| compound | space group | case | theory | remark | result |
|---|---|---|---|---|---|
| monoclinic ordered Ba0.5Sr2.5Pd2Cd2 | C2, no. 5 | - | r2SCAN meta-GGA | - | average distance d_avg from Ba to the 7 nearest atoms 3.356 Å; average distance d_avg from Sr to the 7 nearest atoms 3.374 Å |
| orthorhombic ordered Hf0.25Zr0.75O2 | C222, no. 21 | neutral interstitial Hf (Hf_i), 36-atom cell, μi = μi(pure element) | MACE-MPA-0 (machine-learned potential) | doubtful: a label or description may not fit the structure that was computed | formation energy 1.50 eV |
| hexagonal CaSr3Ba3 | P6_3/m, no. 176 | (0001) face, 3.4-Å-thick slab | PET-OMat-S (machine-learned potential) | - | specific surface energy 0.34 J/m^2 |
| monoclinic WZnO4 | P2_1/c, no. 14 | (010) face, 9.3-Å-thick slab | HSE06 hybrid DFT | - | electron affinity 4.06 eV |
| Nb6FeRh | Pm-3 | neutral Nb-on-Rh antisite, 32-atom cell | GGA-PBEsol | - | D(E) averaged from about 0.4 eV below to about 0.4 eV above EF 0.902 states/eV per atom |
| monoclinic PtRaBr3Cl3 | Cm, no. 8 | - | r2SCAN meta-GGA | - | heat of formation -1.37 eV per atom |
| La2RuNi3As4 | C222 | - | HSE06 hybrid DFT | - | D(E) averaged from about 0.4 eV below to about 0.4 eV above EF 0.382 states/eV per atom |
| La3Pd4Zn4 | C2/m | - | OFR2 | - | D(E) averaged from about 0.4 eV below to about 0.4 eV above EF 0.551 states/eV per atom |